Benchmark for Pb3V2O8 (P21/c)

Static dielectric constant. Experiment gives 30 (ceramic, 298 K, approximate value). Calculations give 46.6 with r²SCAN.

Formation energy. Measurements give -2374 kJ/mol, or -1.893 eV/atom (formation enthalpy, 298 K) and -567.7 kcal/mol, or -1.894 eV/atom (formation enthalpy, powder, 298.15 K, from the elements, solution calorimetry). Calculations give -2.076 eV/atom with r²SCAN, -2.107 eV/atom with r²SCAN+rVV10 and -1.915 eV/atom with HSE06.